When the gas-phase reaction ZrF4 → ZrF3 + F is calculated with CCSD(T)//PBE0-D3(BJ) (remark: not checked against measurements), the ΔH_rxn at 298 K is 650.5 kJ mol⁻¹. When butanal adsorbed on methylated amorphous SiO2 (a model of SiOCH), with 2.8 Si-CH3 and 1.4 OH per nm² (1.45 nm² cell) is calculated with optB88-vdW//r²SCAN+rVV10 (remark: not checked against measurements; one patch of a glass that a learned potential made; the slab may have a lower form), the energy of molecular adsorption, with negative values meaning bound is -1.00 eV. When the reaction O-H* + MoCl5 → O-MoCl4* + HCl at a full inhibitor layer of acetylacetone (enol) (bound by Hacac + OH* → C5H7O2* + H2O; 3.3 per nm²), less one molecule per cell, on amorphous HfO2 with 6.7 OH per nm² (1.19 nm² cell, gas at 10 Pa) is calculated with transition-state theory on optB88-vdW//r²SCAN+rVV10 (remark: not checked against measurements; one patch of a glass that a learned potential made; with estimated vibrations), the activation energy of the reaction from the adsorbed state, from the local Arrhenius slope at 400 °C is 0.57 eV, the log10 of the rate constant from the adsorbed state in s⁻¹ at 400 °C is 7.8, the log10 k_r (reverse reaction, k_r in s⁻¹) at 400 °C is 6.5 and the log10 of the reaction probability at 400 °C is -2.6. When shear displacement of 1/2[1-10] across the (111) slip plane in cubic GaAs (gallium monoarsenide) (space group F-43m) (in the shuffle set, under 2% tensile biaxial strain in the plane) is calculated with LDA on r²SCAN geometries (remark: not checked against measurements), the unstable stacking-fault energy, relaxed only along the normal is 1233 mJ/m².